First-principles data

[r2SCAN] GdRu2SiC (space group Cmcm), dilute P solute (remark: it replaces Si; with a chemical potential of -2.25 eV for the replaced atom): E_sol relative to the pure solute element = -2.82 eV
[r2SCAN+rVV10] alpha-tin monoxide, dilute Ti_Sn (remark: with a chemical potential of 0.0 eV for the replaced atom): E_sol relative to the pure solute element = -1.69 eV